Computed values

According to MACE-MPA-0 (machine-learned potential), Hf3Ir6Zn2Ga [Immm] has a wavenumber of the lowest-lying optical phonon at the Brillouin zone centre (negative if imaginary) of 69.76 cm-1.
At the mBEEF level, IrAgZn4Si2 [P-6m2] shows a ΔHf of 0.00 eV atom⁻¹.